formula & case & measured & method & result \\
\hline
silicon & N interstitial (N$_\text{i}$), spin magnetic moments of 0 and 1 μB in charge states +1 and 0, respectively & Si (Fd-3m): defect level below the conduction band 0.142 eV (for N, donor, implanted at 625 C, possibly interstitial N) & DD-r2SCAN & transition level above valence band (+1/0) 0.42 eV; transition level below conduction band (+1/0) 0.73 eV \\
antipolar orthorhombic (Pbca) ZrO2 with Al on 6.25% of the cation sites, Ga on 6.25% of the cation sites and compensating vacancies on 3.12% of the O sites & stress-free, one quasi-random Zr28Al2Ga2O62 cell & - & r2SCAN+rVV10 & mean Bader charge of Al 2.59 e; mean Bader charge of Zr 2.68 e; mean Bader charge of Ga 1.97 e; mean Bader charge of O -1.36 e \\